Computed values

crystal  symmetry  functional  result
CsIn2SbSe2  P-4m2  G0W0@r²SCAN (with r²SCAN's spin-orbit coupling added)  computed least direct gap by G0W0 with spin-orbit coupling 1.00 eV; computed excess of the least direct gap over the band gap by G0W0 with spin-orbit coupling 0.00 eV
Pd5AuSn2  Immm  r2SCAN  density 12.18 g/cm³; energy above competing phases 26 meV/atom; cohesive energy 4.23 eV/atom; states at Fermi level 0.34 per eV per atom
CsNb4O10  Cm  r2SCAN  shear modulus 17 GPa; Young's modulus 44 GPa
ScPt5Pb2  I4/mmm  r2SCAN  net magnetic moment 0.0 μB/atom